Calculated properties

According to r²SCAN, tetragonal Ba1 Bi1 F1 Sr1 (space group P4/nmm, No. 129) has a cell volume per atom of 33.1 A^3/atom.
At the PET-OMAD-S (machine-learned potential) level, monoclinic Ge1 Nb2 Si3 W2 (space group Pm, No. 6) shows an enthalpy of formation of -0.25 eV atom⁻¹.
According to GGA-PBEsol, Mn2CoAl (space group F-43m) (-0.5% uniaxial strain along [001]) (remark: doubtful) has a cell volume per atom of 11.2 A^3/atom.
At the MACE-MPA-0+D3(BJ) (machine-learned potential) level, rhombohedral Al1 F6 Rh1 (space group R-3, No. 148) (-3% axial strain in the [1-100] direction) shows a strain energy per atom of 1.972 meV atom⁻¹ and a tension-positive uniaxial stress of -1.846 GPa.
According to optB86b-vdW, monoclinic Cd1 Hg3 O4 (space group Pm, No. 6) (biaxially strained by +2% in the (010) plane, cell otherwise fixed) has a strain energy per atom of 5.822 meV atom⁻¹ and a direction-averaged in-plane stress σ<sub>ip</sub> (positive for tension) of 3.074 GPa.
According to GGA-PBEsol, tetragonal Ca1 Ga1 Si1 Zn2 (space group I4mm, No. 107) has a min. optical phonon freq. at Γ (imag. as negative) of 82.03 cm⁻¹.
According to r²SCAN, cubic As1 Cu3 S4 (space group P-43m, No. 215) (biaxially strained by +3% in the (111) plane, cell otherwise fixed) has a density of states N(E) averaged over approximately E<sub>F</sub> ± 0.2 eV of 0.371 states/eV per atom, a strain energy per atom of 17.76 meV atom⁻¹ and a direction-averaged in-plane stress σ<sub>ip</sub> (positive for tension) of 4.729 GPa.
At the r²SCAN+SOC level, monoclinic Hf1 N2 Ta1 Ti2 (space group Pm, No. 6) shows a computed band gap of 0.00 eV.